DFT results

With GW (G0W0@PBE), we obtain for K2TaNbO6 (P4/mmm) (at 8 GPa) a calculated direct gap Eg,dir of 3.211 eV.